Calculated properties

NiMnSi (space group Pnma, No. 62) by DFT (PBEsol) → current weighted mean free path at 300 K 14 nm, currents spin polarisation towards the majority 82 %
Al$_{8}$Fe$_{4}$Ca (space group I4/mmm, No. 139) by DFT (PBEsol) → current weighted mean free path at 300 K 8.8 nm, currents spin polarisation towards the majority 53 %
CrAs (space group P6$_{3}$/mmc, No. 194) by DFT (PBEsol) → current weighted mean free path at 300 K 7.1 nm, size of the currents spin polarisation 0.0 %
HfMn2Al5 (space group I4/mmm) by DFT (PBEsol) → current weighted mean free path at 300 K 9.5 nm, currents spin polarisation towards the majority 1 %
MnNi4 (space group Immm) by DFT (PBEsol) → current weighted mean free path at 300 K 5.5 nm, currents spin polarisation towards the majority 14 %
Sn$_{2}$CuEu (space group Cmcm, No. 63) by DFT (PBEsol) → current weighted mean free path at 300 K 6.2 nm, size of the currents spin polarisation 0.0 %
IrCo$_{5}$ (space group Amm2, No. 38) by DFT (PBEsol) → current weighted mean free path at 300 K 4.9 nm, currents spin polarisation towards the majority 15 %
L21 MnCo$_{2}$Ge by DFT (PBEsol) → current weighted mean free path at 300 K 13 nm, currents spin polarisation towards the majority 100 %
PtFe$_{4}$ (space group I4/m, No. 87) by DFT (PBEsol) → current weighted mean free path at 300 K 38 nm, currents spin polarisation towards the majority 86 %
Al$_{3}$Co$_{4}$Si (space group P4/mmm, No. 123) by DFT (PBEsol) → current weighted mean free path at 300 K 53 nm, currents spin polarisation towards the majority -45 %
Pt$_{8}$Co (space group I4/mmm, No. 139) by DFT (PBEsol) → current weighted mean free path at 300 K 8.9 nm, currents spin polarisation towards the majority 41 %
cubic CoSrO$_{3}$ by DFT (PBEsol) → current weighted mean free path at 300 K 8.3 nm, currents spin polarisation towards the majority 47 %
GaFeMn (space group Pnma, No. 62) by DFT (PBEsol) → current weighted mean free path at 300 K 8.8 nm, currents spin polarisation towards the majority 73 %
Fe$_{3}$Zr$_{2}$Ge (space group P6$_{3}$/mmc, No. 194) by DFT (PBEsol) → current weighted mean free path at 300 K 6.0 nm, currents spin polarisation towards the majority 23 %
Cr$_{2}$BaAs$_{2}$ (space group I4/mmm, No. 139) by DFT (PBEsol) → current weighted mean free path at 300 K 3.1 nm, size of the currents spin polarisation 0.0 %
Pd$_{2}$USi$_{2}$ (space group I4/mmm, No. 139) by DFT (PBEsol) → current weighted mean free path at 300 K 4.1 nm, size of the currents spin polarisation 0.0 %
Ga$_{3}$Co$_{4}$Mn (space group Pmmm, No. 47) by DFT (PBEsol) → current weighted mean free path at 300 K 13 nm, currents spin polarisation towards the majority -10 %
Pt$_{3}$Fe$_{5}$ (space group Cmmm, No. 65) by DFT (PBEsol) → current weighted mean free path at 300 K 30 nm, currents spin polarisation towards the majority 90 %
Ga$_{5}$Mn$_{2}$ (space group P4/mbm, No. 127) by DFT (PBEsol) → current weighted mean free path at 300 K 9.1 nm, currents spin polarisation towards the majority 70 %
Al$_{2}$Fe$_{3}$Mn (space group Cmmm, No. 65) by DFT (PBEsol) → current weighted mean free path at 300 K 5.3 nm, currents spin polarisation towards the majority 56 %
Al$_{2}$Au$_{2}$Eu (space group P4/nmm, No. 129) by DFT (PBEsol) → current weighted mean free path at 300 K 5.5 nm, size of the currents spin polarisation 0.0 %
L12 Pt$_{3}$Fe by DFT (PBEsol) → current weighted mean free path at 300 K 5.5 nm, size of the currents spin polarisation 0.0 %
GdMnSi (space group P4/nmm) by DFT (PBEsol) → current weighted mean free path at 300 K 2.4 nm, currents spin polarisation towards the majority -4 %
L12 GaFe$_{3}$ by DFT (PBEsol) → current weighted mean free path at 300 K 11 nm, currents spin polarisation towards the majority 40 %
Al$_{5}$Mn$_{3}$ (space group I4/mmm, No. 139) by DFT (PBEsol) → current weighted mean free path at 300 K 13 nm, currents spin polarisation towards the majority 20 %
VNb$_{4}$S$_{8}$ (space group P6$_{3}$/mmc, No. 194) by DFT (PBEsol) → current weighted mean free path at 300 K 7.3 nm, currents spin polarisation towards the majority -43 %
Cr2TiTe4 (space group C2/m) by DFT (PBEsol) → current weighted mean free path at 300 K 2.8 nm, currents spin polarisation towards the majority 30 %
GaFe$_{6}$ (space group R$\bar{3}$m, No. 166) by DFT (PBEsol) → current weighted mean free path at 300 K 5.0 nm, currents spin polarisation towards the majority 55 %
Au$_{4}$Mn (space group I4/m, No. 87) by DFT (PBEsol) → current weighted mean free path at 300 K 33 nm, currents spin polarisation towards the majority 65 %
AlGd (space group Pbcm, No. 57) by DFT (PBEsol) → current weighted mean free path at 300 K 2.6 nm, currents spin polarisation towards the majority -10 %
Cu$_{7}$Mn (space group Fm$\bar{3}$m, No. 225) by DFT (PBEsol) → current weighted mean free path at 300 K 15 nm, size of the currents spin polarisation 0.0 %
EuNaS$_{2}$ (space group R$\bar{3}$m, No. 166) by DFT (PBEsol) → current weighted mean free path at 300 K 4.6 nm, currents spin polarisation towards the majority 100 %